Within transition-state theory on optB88-vdW//r²SCAN+rVV10, the reaction SiMe3(NMe2) → SiMe3* + NMe2* (opening one of the surface's Si-O bonds; SiMe3(NMe2) = (dimethylamino)trimethylsilane) on α-cristobalite SiO2(101) slab terminated with chlorine at 4.9 atoms/nm² (1.63 nm² slab cell, gas phase at 10 Pa) (remark: r2SCAN+rVV10 missed its lab check on sticking probabilities; the product can fall back, so it assumes a further step that takes 1 s; with estimated vibrations) is found to have a lg(r_net / s⁻¹) per site, competing pathways excluded, T = 150 °C of -40.4, a lg(r_net / s⁻¹) per site, competing pathways excluded, T = 250 °C of -35.8, a lg(r_net / s⁻¹) per site, competing pathways excluded, T = 350 °C of -32.7 and a lg(r_net / s⁻¹) per site, competing pathways excluded, T = 450 °C of -30.4.